DFT results

compound  space group  case  functional  largest spin moment on one atom [μB]
NaMoCl6  R-3  +2% uniaxial strain along [0001]  sX-LDA  1.017